Computed values

amorphous In-Ga-Zn-O (In:Ga:Zn = 1:3:2), O atom (bonded to 2 Ga and 1 Zn; 3.81 Å from the defect) (the lower in coupling of 2 such) at an O vacancy with one H 3.8 Å away (charge -1; as H on metal; the missing O was bonded to 3 Ga; the metals nearest to the vacant site are Ga at 1.4 Å, In at 2.1 Å, Zn at 2.4 Å, Ga at 3.3 Å and Ga at 3.4 Å) by LAK on r2SCAN geometries (remark: such values missed their lab check; a learned potential made the glass; metals trap two of the electrons, and in HSE06 such forms are almost never as stable as charge +1) => ¹⁷O C_Q -5.95 MHz
amorphous Ga-Zn oxide (Ga:Zn = 1:1), O atom (bonded to 2 Ga and 2 Zn; to 1 Ga and 2 Zn without the defect; 1.67 Å from the defect) at an O vacancy holding one H (charge +1; as H on metal; the missing O was bonded to 2 Ga and 1 Zn; nearest metals Ga at 1.6 Å, Ga at 2.0 Å, Zn at 2.5 Å, Zn at 3.1 Å and Zn at 3.3 Å) by LAK on r2SCAN geometries (remark: such values missed their lab check; a learned potential made the glass) => ¹⁷O C_Q 1.85 MHz
amorphous InZnO_x (In/Zn = 2/1), O atom (bonded to 4 In at 2.04 to 2.31 Å), defect-free, quenched sample 5 by HSE06 on r2SCAN geometries (remark: such values missed their lab check; a learned potential made the glass) => ¹⁷O C_Q -2.19 MHz
amorphous Ga2O3, O atom (bonded to 3 Ga at 1.82 to 2.15 Å), defect-free, quenched sample 7 by DFT (r2SCAN) (remark: such values missed their lab check; a learned potential made the glass) => ¹⁷O C_Q 5.85 MHz, electric field gradient asymmetry parameter 0.71
amorphous In-Ga-Zn oxide (In:Ga:Zn = 3:1:2), O atom (bonded to 1 In, 1 Ga and 2 Zn; 2.90 Å from the defect) at an O vacancy holding one H (charge -1; as H on metal; the missing O was bonded to 3 In; nearest metals In at 1.9 Å, In at 2.2 Å, In at 2.2 Å, Zn at 3.5 Å and Zn at 3.5 Å) by LAK on r2SCAN geometries (remark: such values missed their lab check; a learned potential made the glass; it may ionize in a larger cell; metals trap two of the electrons, and in HSE06 such forms are almost never as stable as charge +1; includes a lasting rearrangement of the glass; the sign means little, as η is near 1) => ¹⁷O C_Q 2.88 MHz
amorphous Ga-Zn oxide (Ga:Zn = 2:1), O atom (bonded to 2 Ga; to 3 Ga without the defect; 3.73 Å from the defect) at interstitial H (charge -1; as a hydroxyl; nearest metals Zn at 2.3 Å, Ga at 2.4 Å, Ga at 2.5 Å, Zn at 2.6 Å and Ga at 3.3 Å) by HSE06 on r2SCAN geometries (remark: such values missed their lab check; a learned potential made the glass; it may ionize in a larger cell; metals trap two of the electrons) => ¹⁷O C_Q 6.43 MHz
amorphous In-Ga-Zn oxide (In:Ga:Zn = 1:2:1), O atom (bonded to 1 In and 2 Ga; to 2 In and 2 Ga without the defect; 3.38 Å from the defect) at an O vacancy holding one H (charge +1; as H on metal; the missing O was bonded to 1 In and 2 Ga; nearest metals Ga at 1.8 Å, Ga at 2.2 Å, In at 3.3 Å, In at 3.4 Å and Ga at 3.5 Å) by LAK on r2SCAN geometries (remark: such values missed their lab check; a learned potential made the glass) => ¹⁷O C_Q 4.46 MHz
amorphous GaZnO_x (Ga/Zn = 5/1), O atom (bonded to 3 Ga; 3.33 Å from the defect) at interstitial H (charge -1; as a hydroxyl; nearest metals Ga at 2.4 Å, Ga at 2.5 Å, Ga at 2.5 Å, Ga at 2.6 Å and Zn at 2.6 Å) by DFT (r2SCAN) (remark: such values missed their lab check; a learned potential made the glass; metals trap two of the electrons; includes a lasting rearrangement of the glass) => ¹⁷O C_Q 5.15 MHz, electric field gradient asymmetry parameter 0.62
amorphous In-Ga-Zn-O (In:Ga:Zn = 4:2:3), O atom (bonded to 2 In and 2 Zn; 3.57 Å from the defect) at an O vacancy with one H 3.4 Å away (charge -1; as H on metal; the missing O was bonded to 1 In, 1 Ga and 2 Zn; the metals nearest to the vacant site are In at 1.4 Å, In at 2.1 Å, In at 2.1 Å, Zn at 3.0 Å and Ga at 3.4 Å) by DFT (r2SCAN) (remark: such values missed their lab check; a learned potential made the glass; metals trap two of the electrons, and in HSE06 such forms are almost never as stable as charge +1) => ¹⁷O C_Q -3.19 MHz, electric field gradient asymmetry parameter 0.66
amorphous In-Ga-Zn-O (In:Ga:Zn = 3:2:1), O atom (bonded to 2 In and 1 Ga; 2.06 Å from the defect) at an O vacancy with one H 2.0 Å away (charge -1; as H on metal; the missing O was bonded to 3 In and 1 Ga; the metals nearest to the vacant site are Ga at 1.8 Å, In at 1.8 Å, In at 2.2 Å, In at 2.4 Å and Ga at 3.8 Å) by HSE06 on r2SCAN geometries (remark: such values missed their lab check; a learned potential made the glass; it may ionize in a larger cell; metals trap two of the electrons, and in HSE06 such forms are almost never as stable as charge +1) => ¹⁷O C_Q 6.62 MHz
amorphous InGaO_x (In/Ga = 1/5), O atom (bonded to 3 Ga; 2.05 Å from the defect) at an O vacancy with two H 3.9 and 4.1 Å away (charge 0; as two H on metals; the missing O was bonded to 3 Ga; the metals nearest to the vacant site are Ga at 2.1 Å, Ga at 2.1 Å, Ga at 2.8 Å, Ga at 2.9 Å and Ga at 2.9 Å) by DFT (r2SCAN) (remark: such values missed their lab check; a learned potential made the glass; includes a lasting rearrangement of the glass) => ¹⁷O C_Q 6.32 MHz, electric field gradient asymmetry parameter 0.45
amorphous Ga-Zn oxide (Ga:Zn = 1:5), O atom (neighbours Ga at 1.83 Å (which has 4 O), Zn at 2.04 Å (4 O), Zn at 2.08 Å (4 O), Zn at 2.23 Å (5 O); 3.88 Å from the defect) at an O vacancy (charge +2; the missing O was bonded to 4 Zn; nearest metals Zn at 1.6 Å, Zn at 1.9 Å, Zn at 2.2 Å, Zn at 2.5 Å and Zn at 3.1 Å) by DFT (r2SCAN) (remark: such values missed their lab check; a learned potential made the glass; includes a lasting rearrangement of the glass; the sign means little, as η is near 1) => ¹⁷O C_Q 2.80 MHz, electric field gradient asymmetry parameter 0.94
amorphous InGaZnO4 of low density (5.53 g/cm³), O atom (bonded to 1 In, 1 Ga and 2 Zn; 3.07 Å from the defect) at an O vacancy with one H 2.2 Å away (charge -1; as H on metal; the missing O was bonded to 2 In and 1 Ga; the metals nearest to the vacant site are In at 1.4 Å, In at 1.9 Å, Ga at 2.9 Å, Zn at 3.0 Å and Ga at 3.1 Å) by LAK on r2SCAN geometries (remark: such values missed their lab check; a learned potential made the glass; it may ionize in a larger cell; metals trap two of the electrons, and in HSE06 such forms are almost never as stable as charge +1) => ¹⁷O C_Q -2.68 MHz
amorphous In-Ga oxide (In:Ga = 2:1), O atom (neighbours Ga at 1.93 Å (which has 5 O), In at 2.16 Å (5 O), In at 2.20 Å (6 O), In at 2.25 Å (5 O); 2.39 Å from the defect) at an O vacancy holding one H (charge +1; as H on metal; the missing O was bonded to 2 In and 2 Ga; nearest metals Ga at 2.0 Å, In at 2.0 Å, In at 2.2 Å, Ga at 2.5 Å and Ga at 3.7 Å) by LAK on r2SCAN geometries (remark: such values missed their lab check; a learned potential made the glass) => ¹⁷O C_Q 3.22 MHz, electric field gradient asymmetry parameter 0.86
amorphous In-Ga-Zn oxide (In:Ga:Zn = 10:1:1), O atom (bonded to 3 In; 3.11 Å from the defect) at an O vacancy holding one H (charge -1; as H on metal; the missing O was bonded to 4 In; nearest metals In at 2.0 Å, In at 2.0 Å, In at 2.5 Å, In at 2.5 Å and Zn at 3.4 Å) by DFT (r2SCAN) (remark: such values missed their lab check; a learned potential made the glass; it may ionize in a larger cell; metals trap two of the electrons, and in HSE06 such forms are almost never as stable as charge +1) => ¹⁷O C_Q 4.02 MHz, electric field gradient asymmetry parameter 0.12
amorphous In-Ga-Zn-O (In:Ga:Zn = 1:4:1), O atom (bonded to 1 In, 1 Ga and 2 Zn at 1.81 to 2.27 Å), defect-free, quenched sample 4 by DFT (r2SCAN) (remark: such values missed their lab check; a learned potential made the glass) => ¹⁷O C_Q 3.84 MHz, electric field gradient asymmetry parameter 0.61